Computed values

bilayer of GaSe-type GaInSe2 (Se-In-Ga-Se from the bottom) on ZrSe2 in AbC CaaC stacking, sites lettered from the bottom, anions in capitals, strained to a common lattice by HSE06-D3(BJ) on r2SCAN+rVV10 geometries (remark: not checked against measurements; sensitive to the layer spacing, which this method didn't relax) → energy relative to AbC AbbA stacking 126.90 meV per unit cell